{"compound": "CuMg2GaS4", "space_group": "I-42m, no. 121", "system": "Zn incorporated on the Ga sublattice, at the chemical potential limit most favorable to the defect", "method": "r2SCAN with HSE06 band edges", "remark": "further charges may be stable", "defect formation energy with EF halfway between the VBM and CBM [eV]": 0.15}